Computed values

Task: estimate the r2SCAN+rVV10 result for ReTe2 [P-1].
Answer: calculated band gap 0.53 eV

Task: estimate the HSEsol result for KSr2NClF [P3m1].
Answer: calculated least direct gap 2.77 eV, calculated band gap with spin-orbit coupling 2.55 eV, density 3.71 g/cm³ and energy above competing phases 39 meV/atom

Q: What does RPBE give for the (10-10) surface of YNi4In [P63mc]?
A: The adsorption energy of N by RPBE is -0.26 eV.

Task: estimate the r2SCAN+rVV10 result for Sn2TeI2 [P21/m].
Answer: density 5.38 g/cm³, energy above competing phases 23 meV/atom and cohesive energy 2.84 eV/atom

Q: What does r²SCAN give for a neutral zinc vacancy (VZn) in Mg10Zn10W6ON24Te [P3] (Zn-rich growth conditions)?
A: The defect formation energy is 2.57 eV.

Q: What does r²SCAN give for HgSn6As2 [Fd-3m]?
A: The volume is 34.0 Å³ per atom.

Task: estimate the r2SCAN+rVV10 result for Hf16Ta2CdGa4C12Bi4 [P-3m1].
Answer: energy of formation -0.85 eV per atom

Q: What does r²SCAN give for Ba3MgAu5 [P-62m]?
A: The net moment is 0.00 μB per atom.

Q: What does r²SCAN give for an interstitial hydrogen atom (H(i)) in Os2VAl [Fm-3m]?
A: The binding energy of one added H atom is -1.14 eV, the volume that one added H atom takes up is 2.8 Å³ and the change of the cell's net moment with one H atom added is 0.00 μB.

Q: What does r²SCAN give for Ir2Ga2Sn [P63/mmc]?
A: The net moment is 0.00 μB per atom.

Task: estimate the r2SCAN+rVV10 result for GaCr8Te16 [R-3m].
Answer: energy of formation -0.36 eV per atom

Q: What does r²SCAN give for Nb5MoC6 [Pmma]?
A: The energy of formation is -0.52 eV per atom.